DFT results

- cubic HgSc3O [Pm-3m, No. 221]: r2SCAN meta-GGA density 6.87 g/cm³, energy above competing phases -81 meV/atom, cohesive energy 4.71 eV/atom, states at Fermi level 0.44 per eV per atom